First-principles data

HSE06-D3(BJ)//r²SCAN+rVV10 gives the reaction O-H* + HfCl4 → O-HfCl3* + HCl at a full inhibitor layer of phenylphosphonic acid (bound by PhPO3H2 + OH* → PC6H5O3* + H* + H2O; 3.3 per nm²), less one molecule per cell, on amorphous HfO2 with 6.7 OH per nm² (1.19 nm² cell) (remark: not checked against measurements; one patch of a glass that a learned potential made) a reaction energy (from the separated reactants to the separated products) of -0.82 eV.